Computed values

Cs3Pt2Ge2I (Cmcm) was studied in r2SCAN+rVV10, where its volume per atom equals 37.8 Å3/atom.